Formula, Space group, System, Theory, Remark, Result
isolated slab with 6 metal-atom layers built from bulk ferroelectric Pca21 HfO2 in the (100) orientation, -, "bulk P along [001], NH3 surface density of 2 per 25 Å² on each of the two faces", one-shot HSE06 on r²SCAN+rVV10 orbitals and geometries, not checked against measurements; it may have no barrier to the lower form; sensitive to the arrangement of H; only metastable; the k-mesh can miss a band edge, "mean electron affinity χ of the two faces, referenced to the bulk conduction band minimum -1.22 eV"
reaction (CH3)2NNH2* → N(CH3)2* + NH2* on Ru(0001) precovered with 1.3 dmpd per nm², -, "1.59 nm² cell, dmpd: 2,4-dimethylpentadienyl", harmonic transition-state theory on rev-vdW-DF2, "this method missed its lab check on clean surfaces' barriers; any barrier to entering the layer is left out; may be too fast, as any rise to the separated fragments isn't counted", "log10(sr) at 300 °C, with sr the reactive sticking coefficient without blocking by the layer 0.0"
Ge_i in a-C:H with 36 at.% H, -, EF = (E_VBM + E_CBM)/2, DD-PBE0 on r²SCAN geometries, not checked against measurements; the glass is a bond-switching model; no lower charge was tried, energetically favoured charge state 0.00 e
bare α-Al2O3(0001), -, "reaction AlCl3(PEt3)* + PEt3(g) → AlCl3(PEt3)2* at a top Al atom (originally bonded to 3 O), 1.37 nm² cell", ωB97M-V//r²SCAN+rVV10, not checked against measurements; a state may be metastable; crowded by its periodic images, reaction energy for uptake of the ligand -0.55 eV
"4H-SiC(0001), with one OH on each top Si atom", -, "band of the torsion of CH3 bonded to Si (mixed with the skeletal bend at Si bonded to three C and O; 2 modes per cell) at the reacting site after the step O-H* + SiMe3(NMe2) → O-SiMe3* + HNMe2, 1.0 nm² cell", r²SCAN+rVV10, "an idealized termination; the product may have lower forms; less sure, as it couples to atoms that were held", intensity-weighted average harmonic wavenumber 314 1/cm
TiSi2, Fddd, "randomly placed Ir atoms on Ti sites, 2.9 per 100 lattice sites, or 9% of the Ti sites", DFT (PBEsol), -, closest Ir···Ir contact 3.35 Å; d_min(Ir–Ti) 3.09 Å; d_min(Ir–Si) 2.47 Å; closest Ti···Ti contact 3.12 Å; d_min(Ti–Si) 2.48 Å; closest Si···Si contact 2.45 Å
amorphous Ga-Zn oxide (Ga:Zn = 5:1), -, "O atom (bonded to 2 Ga and 1 Zn at 1.84 to 1.96 Å), defect-free, quenched sample 5", r²SCAN with semicore states, such values missed their lab check; a learned potential made the glass, ¹⁷O C_Q 5.02 MHz
zincblende boron nitride, -, "N antisite on the B site, net magnetization 1 μB (q = -1), 0 μB (q = -2), metastable geometry for q = -1", DD-r²SCAN, such values missed their lab check, "photon energy of vertical emission on electron capture at charge -1, if radiative 0.61 eV; E_abs for electron photoemission to the conduction band from q = -2 (vertical) 2.33 eV; photon energy of vertical emission on hole capture at charge -2, if radiative 4.35 eV; Franck-Condon photoionization energy for hole release from charge -1 6.06 eV"
the reaction AlH(CH2CHCH2)* → Al(CH2CHCH2)* + H* on Al-terminated Ni2Al3(10-11), -, -, r²SCAN+rVV10//rev-vdW-DF2, the same calculation in rev-vdW-DF2 missed its lab check, energy barrier for the surface reaction from the adsorbed initial state 0.40 eV
amorphous InGaZnO4 surface at a coverage of 6.9 OH per nm², -, "F atom (in a molecule with no bond to the surface; bonded to Cl) of intact adsorbed ClF3, coverage 0.86 × 10¹⁴ cm⁻²", r²SCAN ΔSCF on r²SCAN+rVV10 geometries, "its lab check passed, but had no case like this; one small patch, and a learned potential made the glass; the surface is metastable, as it has a lower form; at best metastable, as a reacted form is lower; less sure, as electrons probably drifted into a level that the hole pulls down", "F 1s core ionization energy (relative to the vacuum level of the surface with no adsorbate, calibrated using one experimental peak) 689.89 eV"
non-crystalline In–Ga–Zn oxide with [In]:[Ga]:[Zn] = 3:2:1, -, "O atom (neighbours Ga at 1.85 Å (which has 4 O), In at 2.19 Å (6 O), In at 2.22 Å (4 O); 3.24 Å from the defect) at an O vacancy (charge 0; the missing O was bonded to 3 In and 1 Zn; nearest metals In at 1.9 Å, Zn at 1.9 Å, In at 2.1 Å, In at 3.2 Å and Zn at 3.5 Å)", HSE06 on r²SCAN geometries, such values missed their lab check; a learned potential made the glass; it may ionize in a larger cell, ¹⁷O C_Q 4.98 MHz; quadrupolar asymmetry parameter ηQ 0.68
interstitial H near the interface of SiO2 on the polar faces of Al0.25Ga0.75N, -, "1.5 Å into the amorphous SiO2 from interface 1, the metal face, (0001), of Al0.25Ga0.75N against SiO2, bonded to 1 O at charge +1, bonded to 1 Ga at charge -1", hybrid DFT (HSE06), "one site in one model; a metastable level; the H stays a proton, with its electrons on the stack's own atoms; this method missed its lab check", (0/-1) charge transition level above the a-SiO2 VBM 2.66 eV; (0/-1) charge transition level below the CBM of amorphous SiO2 4.81 eV
bare A face of InP(111) reconstructed with 2×2 periodicity, -, "reaction Zn(CH3)2(g) → ZnCH3* + CH3* (dissociative adsorption; ZnCH3 goes to the P atom and CH3 to the In atom) at two bonded surface atoms (bare In and bare P), 1.80 nm² supercell", r²SCAN+rVV10, this method missed its lab check on barriers, barrier height referenced to the adsorbed state 0.04 eV; ETS − E(separated reactants) -0.51 eV; backward reaction barrier 1.37 eV; energetic span of the reaction path (largest rise from any state to a later one) 0.04 eV
gallium(III) nitride (GaN), P63mc, "ordered alloy with In substituting for 1 of 4 Ga atoms, wurtzite phase, neutral P3m1 Ga3InN4 cell with complete (0001) layers of In, sheared on the (10-10) plane in the [-12-10] direction, remaining stresses relaxed to zero", DFT (r2SCAN), -, change in volume when sheared to 1.4% strain 0.0 %; change in volume when sheared to 3.5% strain 0.0 %; change in volume when sheared to 7% strain -0.1 %; change in volume when sheared to 10.5% strain -0.3 %; change in volume when sheared to 14% strain -0.5 %; change in volume when sheared to 17.5% strain -0.8 %
amorphous Na2Si2O5, -, "reaction Na-O + H2 → Na-H + H-O of one molecule with one Na-O bond, at one 2.23 Å bond picked as typical, with the attacked Na bonded to 5 O, and the leaving O to 1 Si and 3 Na at angles of 97°, 97° and 134° to the bond", transition-state theory on r²SCAN+rVV10, not checked against measurements; a learned potential made the glass; other bonds change too; the attacked bond doesn't fully break; no tunnelling or back reaction, "log10 of the frequency factor in s⁻¹ at 25 °C, zero-point term included 12.4; log10 of the frequency factor in s⁻¹ at 400 °C, zero-point term included 12.4; log10 of the frequency factor in s⁻¹ at 900 °C, zero-point term included 12.4"
cubic scandium(III) oxide, Ia-3, "Au substituting for Sc, 24d site, 6-fold O coordination, mean distance 2.12 Å", DD-RSH-CAM, -, "minimum Au–O interatomic distance in charge state -1 2.09 Å; distance of the Au atom from the lattice site, charge -1 0.18 Å; minimum Au–O interatomic distance in charge state -2 2.03 Å; distance of the Au atom from the lattice site, charge -2 1.05 Å"
Ga interstitial near the amorphous HfO2/amorphous InGaZn4O7 interface, -, "1.0 Å into the amorphous InGaZn4O7 from interface 2, bonded to 5 O at charge +3", hybrid DFT (HSE06), one site in one model; the defect moves or rebonds away from this site, "total spin magnetization in charge state +3 0.00 μ_B; shortest interatomic distance from the Ga atom to a bonded neighbour, O, charge state +3 1.896 Å; IAO charge of the Ga atom, charge state +3 0.95 e"
"Ti-substituted Hf0.5Zr0.5O2 (monoclinic, P21/c) with a Ti cation fraction of 12.5%", -, "+2% biaxial strain relative to the polar phase's (111) plane, lowest-energy orientation for this phase, one Hf14Zr14Ti4O64 SQS cell", DFT (PBEsol), not checked against measurements, calculated electronic band gap (counting any defect levels) 3.1 eV
zincblende gallium(III) arsenide, -, "O substituting for As paired with an As antisite on the Ga site, charge 0, spin 1/2, about C3v symmetry, nucleus: Ga with 4 As at 2.45 to 2.49 Å, 6.82 Å from the atom with the most spin, mean of 6 alike", r²SCAN on HSE06 geometries, this charge is never the stable one; the cell is far too small for this state; the isotropic part lacks core polarization; in a test radical the isotropic part was over 25% off the all-electron value, isotropic hyperfine parameter a(⁶⁹Ga) 116 MHz; ⁶⁹Ga anisotropic hyperfine parameter b (A∥ = a + 2b) 2.04 MHz
the reaction HCOOH* → HCO* + OH* on Mo(110) precovered with 6.2 O per nm², -, 1.12 nm² cell, rev-vdW-DF2, "this method missed its lab check on clean surfaces' barriers; the layer rearranges into a higher form than its reference, and a lower one may exist", "energy barrier for the surface reaction from the adsorbed initial state 0.33 eV; activation barrier for the back reaction starting from separately adsorbed products 1.65 eV; transition-state energy relative to that on the clean surface, both referenced to the gas phase 0.47 eV"
reaction cyclo[CH2CH2CH2CH2CH2CH2CH2CH]* → cyclo[CH2CH2CH2CH2CH2CH2CHCH]* + H* on Al/Cu-terminated η2-CuAl(001) (axes b < c < a), -, -, RPBE//rev-vdW-DF2, not checked against measurements, reaction energy at infinite separation of the adsorbed species 0.23 eV
gas-phase reaction of Ir(Me-amd)(CO)2 with Si2H6 by oxidative addition to form Ir(Me-amd)(SiH3)2(CO)2, -, "Me-amd: N,N'-dimethylacetamidinate", PW6B95-D3(BJ)//ωB97X-D3(BJ), the same calculation in ωB97M-V missed its lab check on transition metals' reaction enthalpies, ΔrH(298 K) -91.3 kJ mol⁻¹
diamond cubic elemental silicon, -, "N at an interstitial site paired with substitutional S, charge 0, spin 1/2, about Cs symmetry, nucleus: S with 3 Si at 2.30 to 2.34 Å, part of the defect, 2.34 Å from the atom with the most spin", DD-PBE0 on HSE06 geometries, the cell is far too small for this state, ³³S nuclear quadrupole coupling constant 25.3 MHz; ∫(ρ↑ − ρ↓) dV over the atom's Voronoi cell 0.041 electrons
cubic zirconium monocarbide (ZrC), Fm-3m, "vacancy-mediated Na diffusion, Zr sublattice, paired with V_Zr, rich limits at the elemental references or the onset of spontaneous vacancy formation, other compounds not considered", DFT (r2SCAN), this method missed its lab check; diffusion in real samples may be far faster, diffusion activation energy at the equilibrium vacancy concentration under Zr-rich conditions 9.91 eV; diffusion activation energy at the equilibrium vacancy concentration under C-rich conditions 8.77 eV
Al3Zr, I4/mmm, "randomly placed interstitial F atoms, D023 structure, 5.8 per 100 lattice sites", DFT (PBEsol), -, typical nearest-neighbor distance d(F–F) 2.67 Å; typical nearest-neighbor distance from F to Zr 2.26 Å; typical nearest-neighbor distance from F to Al 1.86 Å; typical nearest-neighbor distance d(Zr–Zr) 4.00 Å; typical nearest-neighbor distance from Zr to Al 2.83 Å; typical nearest-neighbor distance d(Al–Al) 2.81 Å
gas-phase exchange Pt(CH3)2(cod) + TiCl4 = Pt(CH3)(cod)Cl + Ti(CH3)Cl3, -, "cod: 1,5-cyclooctadiene", PW6B95-D3(BJ)//ωB97X-D3(BJ), not checked against measurements, "ΔH‡ (298 K, singlet path, vs. separated reactants) 47.4 kJ mol⁻¹"
Ti diffusion along the coincidence interface of Cu(111) with N-terminated WC-type TaN(0001), -, "commensurate 4:3 interface supercell, rotated 30°, TaN strained -0.6%/-0.6%", DFT (r2SCAN), this method missed its lab check; an idealized interface, "relative energy of substitutional Ti, referenced to the most stable Ti state there 0.00 eV; energy of the Ti–vacancy pair on the Cu lattice sites above the Ti ground-state configuration there 0.11 eV"
(101) surface of α-cristobalite SiO2 with 4.9 Q³ silanols per nm², -, "reaction B-O-H* + Ti(OMe)4 → B-O-Ti(OMe)3* + MeOH (next cycle's ligand exchange; following O-H* + BCl3 → O-BCl2* + HCl and then O-BCl2* + H2O → O-BCl(OH)* + HCl and then O-BCl(OH)* + H2O → O-B(OH)2* + HCl; the grafted B is bonded to one O of the surface), cell area 1.63 nm²", HSE06-D3(BJ)//r²SCAN+rVV10, not checked against measurements, "energy of adsorption of the unreacted species (exothermic taken as negative) -1.18 eV; overall reaction energy ΔE (isolated reactants → isolated products) -0.47 eV; reaction energy ΔE from non-interacting reactants to adsorbed products, desorption not included -1.05 eV; desorption energy E_des of the gaseous product 0.58 eV"
"gallium zinc oxide (amorphous, 1 Ga per 1 Zn)", -, "O atom (bonded to 2 Ga at 1.77 to 1.78 Å), undefected host, quenched structure no. 8", LAK on r²SCAN geometries, such values missed their lab check; a learned potential made the glass, ¹⁷O C_Q -5.78 MHz
fluorinated (-111)-oriented slab of monoclinic ZrO2 with 18.0 × 10¹⁴ fluorine atoms per cm², -, "reaction Zr(NMe2)3* + F* + Ga(NMe2)3(g) → Zr(NMe2)4* + GaF(NMe2)2(g) at a top Zr atom (originally bonded to 6 F; already out on the surface, 6.4 Å from its lattice site), with surface reconstruction, 1.33 nm² surface cell", r²SCAN+rVV10, "not checked against measurements; includes a rearrangement of the surface; the surface has many rebuilt forms, and lower ones may exist; the surface is metastable, as it has a lower form", reaction energy for uptake of the ligand 0.03 eV
an extra Ba atom in porous organosilicate glass (SiCOH) with two methyl groups to three Si, -, Fermi level at mid-gap, DD-PBE0 on r²SCAN geometries, not checked against measurements; the glass is a bond-switching model, energetically favoured charge state 2 e
gaseous BH2(CO), -, name: carbonyldihydridoboron, binary-encounter-Bethe (BEB) theory on G0W0 levels//ωB97X-D3(BJ), this method missed its lab check, peak value of the total electron ionisation cross-section Q_ion 5.65 Å²